Computed values

Formula, Space group, System, Theory, Remark, Result
monoclinic HfO2, -, "nearest-neighbor C_O–Zr_Hf pair, charge +1, spin 1/2, on the O site with 3 Hf at a mean 2.08 Å, about C1 symmetry, nucleus: Zr with 6 O at 2.08 to 2.22 Å and 1 C at 2.14 Å, part of the defect, 2.14 Å from the atom with the most spin", PBEsol on HSE06 geometries, -, e²qQ/h (⁹¹Zr) 55.1 MHz; Voronoi spin population of the atom 0.035 electrons
monoclinic ZrO2, -, "nearest-neighbor Si_Zr–Si_Zr pair, charge -1, spin 1/2, about C1 symmetry, nucleus: Zr with 7 O at 2.03 to 2.31 Å, 5.79 Å from the atom with the most spin", HSE06, not checked against measurements; this charge is never the stable one, e²qQ/h (⁹¹Zr) -26.8 MHz; ηQ 0.59
ZrSiO4, I41/amd, "vacancy of O next to a vacancy of O, charge -3, spin 1/2, about C1 symmetry, nucleus: Zr with 6 O at 2.20 to 2.68 Å and 1 Zr at 3.09 Å, with the most spin", DD-PBE0 on HSE06 geometries, not checked against measurements, e²qQ/h (⁹¹Zr) 24.6 MHz
AlN, -, "nearest-neighbor C_N–Zr_Al pair, charge +1, spin 1/2, about C3v symmetry, nucleus: Zr with 3 N at 2.04 Å and 1 C at 2.10 Å, part of the defect, 2.1 Å from the atom with the most spin", DD-PBE0 on HSE06 geometries, -, e²qQ/h (⁹¹Zr) -44.9 MHz; Voronoi spin population of the atom 0.137 electrons
ordered Hf0.5Zr0.5O2, Pc, "nearest-neighbor F_O–La_Zr pair, polar orthorhombic phase, Hf and Zr in alternate (001) planes, charge -1, spin 1/2, on the O site with 1 Hf and 2 Zr at a mean 2.11 Å, about C1 symmetry, nucleus: Zr with 6 O at 2.11 to 2.42 Å and 1 F at 2.17 Å, with the most spin", PBEsol on HSE06 geometries, not checked against measurements; this charge is never the stable one, e²qQ/h (⁹¹Zr) 21.1 MHz
cubic Y2O3, -, "nearest-neighbor Zr_Y–V_Y pair, charge -1, spin 1/2, on the Y site with 6 O at a mean 2.28 Å and the Y site with 6 O at a mean 2.28 Å, about C1 symmetry, nucleus: Zr with 6 O at 1.98 to 2.28 Å, part of the defect, 5.71 Å from the atom with the most spin", HSE06, this charge is never the stable one, e²qQ/h (⁹¹Zr) -34.4 MHz; ηQ 0.80; Voronoi spin population of the atom 0.000 electrons
hexagonal La2O3, P-3m1, "Zr on La's site next to interstitial O, charge +2, spin 1/2, about C1 symmetry, nucleus: Zr with 6 O at 2.05 to 2.33 Å, part of the defect, 2.33 Å from the atom with the most spin", r2SCAN on HSE06 geometries, -, e²qQ/h (⁹¹Zr) -54.6 MHz; Voronoi spin population of the atom -0.010 electrons
alpha-Al2O3, -, "nearest-neighbor C_O–Zr_Al pair, charge 0, spin 1/2, about C1 symmetry, nucleus: Zr with 5 O at 2.00 to 2.18 Å and 1 C at 2.04 Å, part of the defect, 2.04 Å from the atom with the most spin", HSE06, -, e²qQ/h (⁹¹Zr) 19.6 MHz; ηQ 0.67; Voronoi spin population of the atom 0.081 electrons; Ns↑ − Ns↓ in the atom's PAW sphere 0.029 electrons; p-orbital spin population in the atom's PAW sphere 0.014 electrons; d-orbital spin population in the atom's PAW sphere 0.048 electrons